Simulation summary

hexagonal Ta$_2$Hf(21$\bar{3}$0) slab (space group No. 194)
functional: r2SCAN
vacuum work function: 3.70 eV

orthorhombic Au$_2$Pd$_3$Mn$_3$ (space group No. 65)
functional: r2SCAN
bulk modulus: 144 GPa

tetragonal Ru$_4$MnSr$_{10}$O$_{20}$ (space group No. 139)
functional: r2SCAN
remark: the magnetic order is undecided
magnetic moment: 0.00 μ_B/atom

orthorhombic MoV$_2$O$_8$ (space group No. 35)
functional: r2SCAN+rVV10
D$_{calc}$: 3.82 g/cm3
signed distance to the hull of all other phases (positive above): 44 meV/atom
cohesion energy: 5.82 eV per atom

LiNiVO4 (space group P4322)
functional: r2SCAN+U
mean sound velocity (Debye average): 4.54 km/s
longitudinal sound velocity along the fastest direction: 7.40 km/s
speed of the slowest acoustic mode in its slowest direction: 3.84 km/s
characteristic acoustic impedance of the polycrystalline material: 31.7 MRayl
κ$_{min}$ (Cahill, 300 K): 1.44 W m⁻¹ K⁻¹

NiFe2O4 (space group P4122), temperature: 300
functional: r2SCAN+U
4-phonon to total scattering rate ratio τ$_{4ph}$⁻¹/τ$_{tot}$⁻¹ for heat-carrying modes (phonon BTE, r2SCAN+U, 300 K): 3.5 %
Λ$_{50}$ (r2SCAN+U phonon BTE, 300 K): 223.0 nm
r2SCAN+U isotope effect P = κ$_{pure}$/κ$_{nat}$ − 1 on the lattice thermal conductivity at room temperature: 0.9 %

orthorhombic PbTi$_2$Sc (space group No. 63)
functional: r2SCAN
volume per atom: 21.0 A^3/atom

monoclinic Ni$_4$SrO$_8$ (space group No. 12)
functional: r2SCAN+U with the gap of HSE06, with independent particles
imaginary refractive index k of the film at 365 nm: 0.18
optical constant n of the film at a wavelength of 365 nm: 3.02